Calculated properties

Within r²SCAN, Zn on Ta's site in amorphous Ta4N (mean over sites) (remark: not checked against measurements; a learned potential made the glass) is found to have a substitution energy (against bulk Zn and bulk Ta) of 0.91 eV. An O atom (bonded to 2 Ga and 1 Zn; 3.63 Å from the defect) at interstitial H (charge +1; as a hydroxyl; nearest metals Ga at 2.3 Å, Zn at 2.4 Å, Zn at 2.8 Å, Ga at 3.0 Å and Ga at 3.3 Å) in non-crystalline Ga-Zn oxide of metal composition Ga:Zn = 5:1 was studied in HSE06 on r²SCAN geometries (remark: such values missed their lab check; a learned potential made the glass), where its quadrupole coupling C_Q of ¹⁷O equals 5.34 MHz. Within rev-vdW-DF2, As in place of one Ti atom 3.1 Å below the Si/Ti-terminated TiSi(210) surface (axes b < c < a, As relaxes off the site) is found to have a height of As above the clean surface's top atoms of -2.26 Å, a displacement of As from the lattice site of 1.03 Å, a distance from As to the nearest Si of 2.45 Å, a distance from As to the nearest Ti of 2.50 Å, a Bader charge of As of -0.75 e and a largest displacement of a host atom of 0.80 Å. The complex formed by gallium substituting for zirconium and an interstitial fluorine atom in baddeleyite (ZrO$_2$) (charge -1, spin 1/2, about C1 symmetry, nucleus: F with 3 Zr at 2.15 to 2.68 Å and 3 O at 2.38 to 2.45 Å, part of the defect, 2.38 Å from the atom with the most spin) was studied in r²SCAN on HSE06 geometries (remark: this charge is never the stable one), where its net spin on the atom (in its Voronoi cell) equals 0.001 electrons. Within r²SCAN, Mn at the Σ5 (001) twist grain boundary in fcc Cu (1.56 solute atoms per nm²) (remark: this method missed its lab check) is found to have a segregation energy from its most stable site in bulk Cu (negative if bound) (most stable site) of -0.24 eV. Within DD-PBE0 on r²SCAN geometries, Ru interstitial in a-GeSe (Fermi level at mid-gap) (remark: not checked against measurements; a learned potential made the glass) is found to have a most stable charge state of 0.00 e. Within transition-state theory on HSE06-D3(BJ)//r²SCAN+rVV10, the reaction AsH2* + H* → AsH* + H2(g) (elimination from an adsorbed fragment; the group's H leaves with the other site's H) at two bonded surface atoms (Ga-AsH2 and P-H) on otherwise clean GaP(110) surface (1.25 nm² cell) (remark: not checked against measurements; a lower path may exist) is found to have a log10 of the rate constant of crossing the barrier in s⁻¹ (400 °C) of -1.9, a log10 of the rate constant of crossing the barrier in s⁻¹ (550 °C) of 0.8 and a log10 of the rate constant of crossing the barrier in s⁻¹ (700 °C) of 2.6. Within dielectric-dependent range-separated hybrid r²SCAN, substitutional Nb on the N site (Nb_N) in freestanding monolayer h-BN (remark: the same atoms are lower as another defect; the conduction band edge is a weakly bound state; such values missed their lab check) is found to have a transition level below conduction band (+1/0) of 4.75 eV and a transition level below conduction band (0/-1) of 2.11 eV. Within transition-state theory on r²SCAN+rVV10, an Au monomer at a close-packed step on Ag(100) (remark: this method missed its lab check on barriers) is found to have a rate per path of hopping along the step's foot (25 °C) of 1e+06 s⁻¹, a rate per path of hopping along the step's foot (100 °C) of 1.9e+07 s⁻¹, a rate per path of hopping along the step's foot (250 °C) of 5.4e+08 s⁻¹ and a rate per path of hopping along the step's foot (400 °C) of 3.4e+09 s⁻¹. an O vacancy holding one H in amorphous In-Ti oxide (In:Ti = 5:1) (Fermi level at the conduction band minimum, against ½O2 and ½H2) was studied in HSE06 (relaxed in HSE06) (remark: a learned potential made the glass; not checked against measurements; single trapped electrons weren't searched, and may be lower in hybrids; some of its traps are shallow in r2SCAN, and may ionise in a larger cell; at some sites another trap is over 1 eV lower), where its standard deviation over sites of the formation energy (charge -1) equals 0.78 eV. A Zn atom (bonded to 5 O at 1.95 to 2.22 Å) in a-InGaZnO (In:Ga:Zn = 3:1:1) (defect-free, quenched sample 7) was studied in LAK on r²SCAN geometries (remark: such values missed their lab check; a learned potential made the glass; the sign means little, as η is near 1), where its quadrupole coupling C_Q of ⁶⁷Zn equals -17.3 MHz. Ba,W-codoped polar orthorhombic Hf$_{0.5}$Zr$_{0.5}$O$_2$ (Pca2₁) with 6.25% Ba and 6.25% W on the cation sites (stress-free, one quasi-random Hf14Zr14Ba2W2O64 cell, uniform polarization reversal through the tetragonal structure) was studied in GGA-PBEsol (remark: the same calculation in r2SCAN+rVV10 missed its lab check; the tetragonal structure is distorted; real films switch at far lower fields), where its intrinsic coercive field from the path's steepest slope (forward) equals 10.1 MV/cm and its intrinsic coercive field from the path's steepest slope (backward) equals 11.9 MV/cm. Within r²SCAN ΔSCF on r²SCAN+rVV10 geometries, a surface Co atom (bonded to H and 9 Co, and to Al of the adsorbate; level with the adsorbate-free surface's top heavy atom) beside the adsorbed product of the step AlHMe2 → AlMe2* + H* on pristine cobalt (0001) substrate (coverage 1.19 per nm²) (remark: its lab check passed, but had no case like this; its calibration, in a metal, may not carry over; the product may have lower forms; about the mean of a spin-split line) is found to have a core-level Co 2p3/2 binding energy (from the Fermi level, calibrated to one measured line) of 778.38 eV. Within r²SCAN, germanium interstitial at the Lomer edge dislocation in Si [#227] (Burgers vector 1/2⟨110⟩, line along ⟨110⟩, glide plane (001), core structure: 5/7 ring, one defect per 15.4 Å of line) (remark: the crystal between the cell's cores is strongly sheared) is found to have a distance from Ge to its nearest atom (at the core, charge 0) of 2.36 Å, a Löwdin charge of Ge (at the core, charge 0) of 0.04 e, a distance of its best site from the core's centre (charge 0) of 1.2 Å and an excess Voronoi volume of its best site in the clean core (charge 0) of 9.0 %. Within PBEsol ΔSCF on HSE06 geometries, a Si atom (bonded to 4 Si at 2.34 to 2.58 Å; 2.1 Å from the defect's centre; 6.3 Å into the Si from the interface) at a Si vacancy (charge -1; spin moment 1 μB; 7.7 Å into the Si from the interface) in a stack of SiO2 on Si(001) under 1.5% biaxial compression (remark: atoms' shifts narrowly missed their lab check; one small model of the interface; the frozen core made Si's shifts 12% too large in test molecules; not converged with the cell's size) is found to have an initial-state part of the Si 2p shift (relative to the mean line inside the Si without the defect) of -0.43 eV. Within optB88-vdW//rev-vdW-DF2, the reaction RhO(acac)* → RhO* + acac* on Rh(100) (acac: acetylacetonate) (remark: this method puts whole depositions too far uphill) is found to have a reaction energy (each species adsorbed separately) of 0.36 eV. Within RPBE on rescaled rev-vdW-DF2 geometries, F incorporated interstitially just under the mixed Al–Ni termination of NiAl(110) (the most weakly bound atom of an adsorbed layer of 5.7 F atoms/nm² (4 per cell), with the others left on the surface, most stable site up to 2.15 Å deep) (remark: the same calculation in rev-vdW-DF2 missed its lab check on pure metals) is found to have an energy relative to F on the surface of 2.10 eV. Random substitution of aluminum by zirconium in RuAl [#221] (11.8 per 100 lattice sites, or 24% of the Al sites, atoms at rest, averaged over directions) was studied in PBEsol + Kubo-Greenwood, where its residual resistivity equals 47.8 μΩ cm and its residual resistivity per defect concentration equals 4.1 μΩ cm per % of sites. a Ruddlesden-Popper Sr$_4$Ti$_3$O$_{10}$ supercell (2 f.u.) in which Pb replaces 2 of the Sr atoms (lowest arrangement found, stress-free, space group P-1, the ideal Ruddlesden-Popper cell's axes a ≤ b) was studied in LDA (remark: not checked against measurements), where its lattice constant a equals 3.847 Å, its lattice constant b equals 3.868 Å, its lattice constant c equals 27.975 Å, its volume per formula unit equals 208.04 Å³, its mean bond angle at the anions that join octahedra equals 171.2 degrees and its largest deviation of a cell angle from 90° equals 1.5 degrees. Within ωB97M-V/SMD//B3LYP-D4, the first transition state in the aqueous oxidation of the Si-Si bond of SiH(OSiH3)(SiH3)-SiH3 (a cluster model of silicon's native oxide) by H2O2 with NH3 (3 further explicit waters, etchant at 1 mol/L, its parts already together, multistep oxidation; at this point: Si-O forms and H transfer) is found to have a Si-Si Wiberg bond order (bond to the leaving group) of 0.96, an intrinsic atomic orbital charge on the central Si of 0.68 e, an intrinsic atomic orbital charge on the leaving Si of 0.36 e and a Si-O Wiberg bond order (forming bond) of 0.14. Within HSE06 on r²SCAN geometries, an O atom (bonded to 1 In and 2 Zn; 3.71 Å from the defect) at interstitial H (charge -1; as H on metal; nearest metals Ga at 1.6 Å, In at 2.1 Å, In at 2.9 Å, Zn at 3.4 Å and Ga at 3.7 Å) in a-InGaZnO (In:Ga:Zn = 2:1:3) (remark: such values missed their lab check; a learned potential made the glass; usually not the lowest form at this charge; includes a lasting rearrangement of the glass) is found to have a quadrupole coupling C_Q of ¹⁷O of 5.62 MHz. breaking of the Si–O bond in the SiO$_2$ model compound Si(OSiH$_3$)(OH)$_2$-OSiH$_3$ by HF combined with H$_3$PO$_4$ under aqueous conditions (3 further explicit waters, etchant at 1 mol/L, its parts already together, associative path) was studied in ωB97M-V/SMD//B3LYP-D4 (remark: this method missed its lab check), where its Gibbs energy of the product complex relative to the separated reactants (25 °C) equals 15.5 kJ/mol. Within RPBE on r²SCAN geometries, La interstitial in a-Hf$_{41}$Si$_{11}$N$_{48}$ (relaxed from the largest voids, mean over sites) (remark: not checked against measurements; a learned potential made the glass) is found to have a solution energy (against bulk La) of -0.06 eV. antipolar orthorhombic (Pbca) ZrO2 with La on 6.25% of the cation sites and compensating vacancies on 1.56% of the O sites (clamped to the polar phase's (111) plane at +1% biaxial strain, in its own lowest orientation, one quasi-random Zr30La2O63 cell) was studied in r²SCAN (remark: not checked against measurements), where its energy relative to the polar Pca21 film equals -2.3 meV per formula unit. GaSb [#216] (under a constant hydrostatic tension of 2 GPa, in tension along [100], other stresses relaxed, stress and strain counted from the hydrostatic state) was studied in r²SCAN, where its stiffness of the softest long-wavelength acoustic wave (at 25% tensile strain) equals 5.7 GPa. Within HSE, the complex formed by scandium substituting for gallium and zinc substituting for gallium in GaN (charge 0, spin 1/2, about Cs symmetry, nucleus: Ga with 4 N at 1.93 to 1.96 Å, 1.95 Å from the atom with the most spin) is found to have a quadrupole coupling eQVzz/h of ⁶⁹Ga of 12.8 MHz, a field-gradient asymmetry η of 0.47, a net spin on the atom (in its Voronoi cell) of -0.007 electrons, a net s spin on the atom (in its PAW sphere) of -0.005 electrons, a net p spin on the atom (in its PAW sphere) of -0.008 electrons and a net d spin on the atom (in its PAW sphere) of 0.007 electrons. cubic SrTiO$_3$ (Pm-3m) with a 4.17% F fraction on the O sublattice (2.1×10²¹ cm⁻³) (periodic array of neutral dopants, at the undoped r2SCAN lattice, no spin-orbit coupling) was studied in HSE06 on r²SCAN geometries (remark: not checked against measurements; forms that distort the whole host were lower), where its Fermi level above the conduction band edge (undoped host with as many electrons in rigid bands) equals 0.242 eV and its density of states at the Fermi level (undoped host with as many electrons in rigid bands) equals 1.5e+22 per eV per cm³. Iridium substituting for gallium in monoclinic Ga$_2$O$_3$ (on the Ga site with 6 O neighbours at a mean 2.00 Å, net spin 2 μB at charge +2 and 1 μB at charge +1) was studied in r²SCAN + one-dimensional multiphonon theory with HSE06 coupling (remark: the host also self-traps holes; other routes probably dominate; the repulsion is overstated; such values missed their lab check badly, and real capture can be far faster), where its direct multiphonon capture cross-section at 300 K (hole capture at charge +1) equals 1.4e-22 cm². Within r²SCAN+rVV10, a single Na adatom on free-standing pristine graphene under 4% biaxial tensile strain (at the transition state for passing through) is found to have a distance from the sheet's mid-plane of 0.19 Å, a Bader charge of Na of 0.81 e, a Hirshfeld moment of Na of 0.06 μB, a net spin moment of 1 μB, a shortest Na-C distance of 2.08 Å and a deformation energy of the sheet of 12.31 eV. One impact of a neutral 50 eV Ar atom on Cl-covered monoclinic HfO$_2$($\bar{1}$11) with 2.3 terminal (on-top) and 6.9 bridging Cl per nm² (incident along the normal, on a line that passes 0.48 Å from Cl 1.1 Å above the top and 1.72 Å from Hf 0.6 Å below the top, slab at 0 K, at the moment of the greatest force on the projectile) was studied in RPBE on r²SCAN geometries (remark: not checked against measurements; one trajectory, not a mean), where its potential energy (relative to the slab at rest and the projectile far away) equals 22.39 eV. Within PBEsol (partly with r²SCAN force constants) + T-matrix and Boltzmann transport, chromium substituting for indium in c-In$_2$O$_3$ (C2-symmetric In site, neutral, 3 unpaired electrons, 1e20 defects/cm³) (remark: the same calculation in r2SCAN missed its lab check; leaves out scattering by the defect's spin or reorientation; sensitive to a small gap between the defect's levels) is found to have a mean phonon-defect scattering rate from the force-constant change alone (0.5 THz) of 0.0037 ns⁻¹, a mean phonon-defect scattering rate from the force-constant change alone (1 THz) of 0.068 ns⁻¹, a mean phonon-defect scattering rate from the force-constant change alone (1.5 THz) of 0.40 ns⁻¹, a mean phonon-defect scattering rate from the force-constant change alone (2 THz) of 1.7 ns⁻¹, a mean phonon-defect scattering rate from the force-constant change alone (3 THz) of 12 ns⁻¹ and a mean phonon-defect scattering rate from the force-constant change alone (4 THz) of 17 ns⁻¹. the aqueous equilibrium [Ce(C3H2O4)2(H2O)4]⁻ ⇌ [Ce(C3H2O4)2(OH)(H2O)2]²⁻ + H2O + H⁺ (ligand, in any protonation state: malonate) was studied in r²SCAN-D4/SMD//B3LYP-D4 with no outer waters and a literature proton hydration energy (remark: the same calculation in ωB97M-V/SMD missed its lab check; the method's mean absolute error on like measurements is 4.0 log units; Ce's f orbital was held fixed, which can move it by several kJ/mol), where its pKa at 25 °C equals 13.1.